Computed values

formula, space group, system, method, remark, result
CoSi, "P2₁3, No. 198", "freestanding 0.66-nm-thick (100)-oriented thin film, at 300 K, transport along the less conducting in-plane <100> axis, 12 atomic layers thick, two Co/Si surfaces each cut 0.87 Å above the adjacent Co/Si layer", r2SCAN, "not checked against measurements; magnetic here, unlike the bulk, perhaps spuriously; functionals differ widely on its moments", ballistic conductance per unit width 3.21 G₀/nm; area-normalized ballistic conductance 0.378 ×10¹⁵ S/m²; area-normalized ballistic conductance relative to bulk 5.75; CRTA conductivity divided by the bulk value at identical τ 8.96; majority-spin fraction of the ballistic conductance 64 %
RuAl, Pm-3m, "free-standing 0.84 nm thick (110) film, 4 atomic layers, 300 K, current along [1-10]", r2SCAN, "not checked against measurements; magnetic here, unlike the bulk, perhaps spuriously; functionals differ widely on its moments", ballistic conductance per unit width 9.05 G₀/nm; area-normalized ballistic conductance 0.831 ×10¹⁵ S/m²; area-normalized ballistic conductance relative to bulk 0.611; CRTA conductivity divided by the bulk value at identical τ 0.505; majority-spin fraction of the ballistic conductance 44 %
Ir, Fm-3m, "free-standing 1.78 nm thick (111) film, 8 atomic layers, with 7.8 H atoms/nm² adsorbed in an ordered layer on the top face, 300 K, current along [10-1]", PBEsol on rescaled r2SCAN geometries, not checked against measurements, ballistic conductance per unit width 32.2 G₀/nm; area-normalized ballistic conductance 1.41 ×10¹⁵ S/m²; area-normalized ballistic conductance relative to bulk 0.689; CRTA conductivity divided by the bulk value at identical τ 0.522; fraction of the adsorbate-free film's ballistic conductance along the same lattice direction 0.810
Co, "P6₃/mmc, No. 194", "freestanding 0.64-nm-thick (101̄0)-oriented thin film, 6 atomic layers, both surfaces Co-terminated and cleaved 0.71 Å above the next layer, T = 300 K, transport along [0001]", RPBE on rescaled PBEsol geometries, not checked against measurements, ballistic electrical conductance per unit width with a rigid -0.2 eV shift of the Fermi level 8.77 G₀/nm; ballistic electrical conductance per unit width with a rigid -0.1 eV shift of the Fermi level 7.86 G₀/nm; ballistic electrical conductance per unit width with a rigid +0.1 eV shift of the Fermi level 7.62 G₀/nm; ballistic electrical conductance per unit width with a rigid +0.2 eV shift of the Fermi level 9.24 G₀/nm
Ta, "Im3̄m, No. 229", "freestanding 0.7-nm-thick (110)-oriented thin film, 3 atomic layers thick, top surface covered by an ordered oxygen overlayer at 6.5 atoms nm⁻², T = 300 K, current ∥ [001]", PBEsol + non-self-consistent spin-orbit coupling on rescaled r2SCAN geometries, not checked against measurements, ballistic electrical conductance per unit width with a rigid -0.2 eV shift of the Fermi level 9.71 G₀/nm; ballistic electrical conductance per unit width with a rigid -0.1 eV shift of the Fermi level 9.69 G₀/nm; ballistic electrical conductance per unit width with a rigid +0.1 eV shift of the Fermi level 9.79 G₀/nm; ballistic electrical conductance per unit width with a rigid +0.2 eV shift of the Fermi level 9.84 G₀/nm
RhAl, "Pm3̄m, No. 221", "freestanding 2.32-nm-thick (110)-oriented thin film, 11 atomic layers thick, [11̄0] transport direction, T = 300 K", r2SCAN, not checked against measurements, ballistic conductance per unit width 10.6 G₀/nm; area-normalized ballistic conductance 0.354 ×10¹⁵ S/m²; area-normalized ballistic conductance relative to bulk 0.861; CRTA conductivity divided by the bulk value at identical τ 0.752
W, Im-3m, "free-standing 0.48 nm thick (100) film, 3 atomic layers, 300 K, current along [011]", r2SCAN, "not checked against measurements; magnetic here, unlike the bulk, perhaps spuriously; functionals differ widely on its moments", ballistic conductance per unit width 7.89 G₀/nm; area-normalized ballistic conductance 1.28 ×10¹⁵ S/m²; area-normalized ballistic conductance relative to bulk 1.62; CRTA conductivity divided by the bulk value at identical τ 1.11; majority-spin fraction of the ballistic conductance 69 %
Os, P63/mmc, "free-standing 1.78 nm thick (11-20) film, 13 atomic layers, 300 K, current along [0001]", r2SCAN, "not checked against measurements; the relaxation wasn't fully converged; magnetic here, unlike the bulk, perhaps spuriously; functionals differ widely on its moments", ballistic conductance per unit width 22.0 G₀/nm; area-normalized ballistic conductance 0.958 ×10¹⁵ S/m²; area-normalized ballistic conductance relative to bulk 0.666; CRTA conductivity divided by the bulk value at identical τ 0.408; majority-spin fraction of the ballistic conductance 54 %
WC, "P6̄m2, No. 187", "freestanding 4.97-nm-thick (0001)-oriented thin film, thickness 35 atomic layers, two W-terminated surfaces, T = 300 K, I ∥ [11̄00]", PBEsol + non-self-consistent spin-orbit coupling on rescaled r2SCAN geometries, not checked against measurements, ballistic electrical conductance per unit width with a rigid -0.2 eV shift of the Fermi level 24.8 G₀/nm; ballistic electrical conductance per unit width with a rigid -0.1 eV shift of the Fermi level 22.7 G₀/nm; ballistic electrical conductance per unit width with a rigid +0.1 eV shift of the Fermi level 18.3 G₀/nm; ballistic electrical conductance per unit width with a rigid +0.2 eV shift of the Fermi level 16.2 G₀/nm
IrAl, "Pm3̄m, No. 221", "freestanding 4.02-nm-thick (110)-oriented thin film, 19 atomic layers thick, [11̄0] transport direction, T = 300 K", RPBE on rescaled r2SCAN geometries, not checked against measurements, ballistic conductance per unit width 13.8 G₀/nm; area-normalized ballistic conductance 0.262 ×10¹⁵ S/m²; area-normalized ballistic conductance relative to bulk 0.815; CRTA conductivity divided by the bulk value at identical τ 0.621
TaN, "P6̄m2, No. 187", "freestanding 1.17-nm-thick (112̄0)-oriented thin film, 8 atomic layers thick, [0001] transport direction, T = 300 K", RPBE on rescaled r2SCAN geometries, not checked against measurements; functionals differ widely on its moments, ballistic electrical conductance per unit width with a rigid -0.2 eV shift of the Fermi level 6.10 G₀/nm; ballistic electrical conductance per unit width with a rigid -0.1 eV shift of the Fermi level 6.05 G₀/nm; ballistic electrical conductance per unit width with a rigid +0.1 eV shift of the Fermi level 4.94 G₀/nm; ballistic electrical conductance per unit width with a rigid +0.2 eV shift of the Fermi level 5.76 G₀/nm
NiSi₂, "Fm3̄m, No. 225", "freestanding 3.05-nm-thick (110)-oriented thin film, 16 atomic layers thick, [11̄0] transport direction, T = 300 K", PBEsol on rescaled r2SCAN geometries, not checked against measurements, ballistic electrical conductance per unit width with a rigid -0.2 eV shift of the Fermi level 16.5 G₀/nm; ballistic electrical conductance per unit width with a rigid -0.1 eV shift of the Fermi level 17.0 G₀/nm; ballistic electrical conductance per unit width with a rigid +0.1 eV shift of the Fermi level 18.0 G₀/nm; ballistic electrical conductance per unit width with a rigid +0.2 eV shift of the Fermi level 21.6 G₀/nm
Mo, "Im3̄m, No. 229", "freestanding 1.78-nm-thick (110)-oriented thin film, 8 atomic layers thick, top surface covered by an ordered hydrogen overlayer at 7.1 atoms nm⁻², T = 300 K, current ∥ [001]", r2SCAN, not checked against measurements, ballistic conductance per unit width 26.9 G₀/nm; area-normalized ballistic conductance 1.17 ×10¹⁵ S/m²; area-normalized ballistic conductance relative to bulk 0.949; CRTA conductivity divided by the bulk value at identical τ 0.735; fraction of the adsorbate-free film's ballistic conductance along the same lattice direction 0.871
Nb, Im-3m, "free-standing 3.05 nm thick (110) film, 13 atomic layers, 300 K, current along [001]", r2SCAN, not checked against measurements, ballistic electrical conductance per unit width with a rigid -0.2 eV shift of the Fermi level 73.2 G₀/nm; ballistic electrical conductance per unit width with a rigid -0.1 eV shift of the Fermi level 71.8 G₀/nm; ballistic electrical conductance per unit width with a rigid +0.1 eV shift of the Fermi level 63.3 G₀/nm; ballistic electrical conductance per unit width with a rigid +0.2 eV shift of the Fermi level 59.1 G₀/nm
NiSi, "Pnma, No. 62", "freestanding 0.67-nm-thick (010)-oriented thin film, 4 atomic layers thick, top surface covered by an ordered oxygen overlayer at 3.5 atoms nm⁻², T = 300 K, current ∥ [001]", r2SCAN, not checked against measurements, ballistic electrical conductance per unit width with a rigid -0.2 eV shift of the Fermi level 2.84 G₀/nm; ballistic electrical conductance per unit width with a rigid -0.1 eV shift of the Fermi level 2.95 G₀/nm; ballistic electrical conductance per unit width with a rigid +0.1 eV shift of the Fermi level 2.47 G₀/nm; ballistic electrical conductance per unit width with a rigid +0.2 eV shift of the Fermi level 3.38 G₀/nm
CoSi₂, "Fm3̄m, No. 225", "freestanding 1.23-nm-thick (111)-oriented thin film, conduction along [12̄1] at 300 K, slab of 12 atomic layers cleaved to leave Si 0.77 Å above the underlying Co plane on each face, ordered array of 8.2 O adatoms per nm² on the upper face", r2SCAN, not checked against measurements, ballistic conductance per unit width 11.3 G₀/nm; area-normalized ballistic conductance 0.713 ×10¹⁵ S/m²; area-normalized ballistic conductance relative to bulk 0.878; CRTA conductivity divided by the bulk value at identical τ 0.605; fraction of the adsorbate-free film's ballistic conductance along the same lattice direction 0.838
Al₃Sc, "Pm3̄m, No. 221", "freestanding 1.02-nm-thick (100)-oriented thin film, thickness 5 atomic layers, two Al-terminated surfaces, T = 300 K, I ∥ [011]", RPBE on rescaled r2SCAN geometries, not checked against measurements, ballistic electrical conductance per unit width with a rigid -0.2 eV shift of the Fermi level 7.15 G₀/nm; ballistic electrical conductance per unit width with a rigid -0.1 eV shift of the Fermi level 6.49 G₀/nm; ballistic electrical conductance per unit width with a rigid +0.1 eV shift of the Fermi level 8.18 G₀/nm; ballistic electrical conductance per unit width with a rigid +0.2 eV shift of the Fermi level 8.75 G₀/nm
Al3Ti, I4/mmm, "free-standing 1.07 nm thick (001) film, D022 structure, 5 atomic layers, both faces Al-terminated, 300 K, current along [110]", RPBE on rescaled r2SCAN geometries, not checked against measurements, ballistic electrical conductance per unit width with a rigid -0.2 eV shift of the Fermi level 5.44 G₀/nm; ballistic electrical conductance per unit width with a rigid -0.1 eV shift of the Fermi level 5.59 G₀/nm; ballistic electrical conductance per unit width with a rigid +0.1 eV shift of the Fermi level 4.98 G₀/nm; ballistic electrical conductance per unit width with a rigid +0.2 eV shift of the Fermi level 5.09 G₀/nm
NiAl, "Pm3̄m, No. 221", "freestanding 1.82-nm-thick (110)-oriented thin film, 9 atomic layers thick, top surface covered by an ordered oxygen overlayer at 8.6 atoms nm⁻², T = 300 K, current ∥ [001]", r2SCAN, not checked against measurements, ballistic electrical conductance per unit width with a rigid -0.2 eV shift of the Fermi level 18.6 G₀/nm; ballistic electrical conductance per unit width with a rigid -0.1 eV shift of the Fermi level 20.0 G₀/nm; ballistic electrical conductance per unit width with a rigid +0.1 eV shift of the Fermi level 18.9 G₀/nm; ballistic electrical conductance per unit width with a rigid +0.2 eV shift of the Fermi level 18.3 G₀/nm
MoP, "P6̄m2, No. 187", "freestanding 1.11-nm-thick (0001)-oriented thin film, 7 atomic layers, Mo-terminated on both sides, ordered H adlayer of 5.5 atoms/nm² on the top surface, T = 300 K, transport along [112̄0]", r2SCAN, not checked against measurements, ballistic electrical conductance per unit width with a rigid -0.2 eV shift of the Fermi level 8.88 G₀/nm; ballistic electrical conductance per unit width with a rigid -0.1 eV shift of the Fermi level 8.34 G₀/nm; ballistic electrical conductance per unit width with a rigid +0.1 eV shift of the Fermi level 7.59 G₀/nm; ballistic electrical conductance per unit width with a rigid +0.2 eV shift of the Fermi level 7.22 G₀/nm
RuSi, "Pm3̄m, No. 221", "freestanding 1.02-nm-thick (100)-oriented thin film, thickness 7 atomic layers, two Si-terminated surfaces, T = 300 K, I ∥ [011]", PBEsol + non-self-consistent spin-orbit coupling on rescaled r2SCAN geometries, not checked against measurements; functionals differ widely on its moments, ballistic electrical conductance per unit width with a rigid -0.2 eV shift of the Fermi level 8.84 G₀/nm; ballistic electrical conductance per unit width with a rigid -0.1 eV shift of the Fermi level 10.3 G₀/nm; ballistic electrical conductance per unit width with a rigid +0.1 eV shift of the Fermi level 10.2 G₀/nm; ballistic electrical conductance per unit width with a rigid +0.2 eV shift of the Fermi level 10.2 G₀/nm
Rh, Fm-3m, "free-standing 0.27 nm thick (110) film, 2 atomic layers, 300 K, current along [001]", PBEsol + non-self-consistent spin-orbit coupling on rescaled r2SCAN geometries, not checked against measurements, ballistic electrical conductance per unit width with a rigid -0.2 eV shift of the Fermi level 4.34 G₀/nm; ballistic electrical conductance per unit width with a rigid -0.1 eV shift of the Fermi level 4.25 G₀/nm; ballistic electrical conductance per unit width with a rigid +0.1 eV shift of the Fermi level 5.37 G₀/nm; ballistic electrical conductance per unit width with a rigid +0.2 eV shift of the Fermi level 5.98 G₀/nm
TiN, "Fm3̄m, No. 225", "freestanding 3.06-nm-thick (111)-oriented thin film, thickness 25 atomic layers, two Ti-terminated surfaces, T = 300 K, I ∥ [12̄1]", PBEsol on rescaled r2SCAN geometries, not checked against measurements, ballistic conductance per unit width 27.4 G₀/nm; area-normalized ballistic conductance 0.699 ×10¹⁵ S/m²; area-normalized ballistic conductance relative to bulk 0.540; CRTA conductivity divided by the bulk value at identical τ 0.349; majority-spin fraction of the ballistic conductance 48 %
Ru, "P6₃/mmc, No. 194", "freestanding 2.99-nm-thick (0001)-oriented thin film, 14 atomic layers thick, [11̄00] transport direction, T = 300 K", PBEsol + non-self-consistent spin-orbit coupling on rescaled r2SCAN geometries, not checked against measurements, ballistic conductance per unit width 56.3 G₀/nm; area-normalized ballistic conductance 1.47 ×10¹⁵ S/m²; area-normalized ballistic conductance relative to bulk 1.04; CRTA conductivity divided by the bulk value at identical τ 0.924